First-principles data

VS2 in R-3m, +1.6% biaxial strain in the (0001) plane, other dimensions held by HSE06+D3(BJ) -> lowest q = 0 optical phonon frequency ν$_{opt}$ (minus sign if imaginary) 232.9 1/cm
SrGeP in P4/nmm by DFT (PBEsol) -> lowest q = 0 optical phonon frequency ν$_{opt}$ (minus sign if imaginary) 24.18 1/cm